| formula | space group | case | functional | result |
|---|---|---|---|---|
| GeBi2Te4 | #160 | 2D form, 2 layers | LDA | cleavage energy 0.43 J/m² |
| H5As3O10 | #2 | - | rev-vdW-DF2 | mean electron effective mass 0.53 electron masses |
| GeSc2Se2Te2(1 0 0) | #44 | 8.4 Å film | PBEsol | electron affinity 4.15 eV |
| BiSbTe3 | #10 | 2D form, 1 layer | LDA | ionization potential 5.17 eV |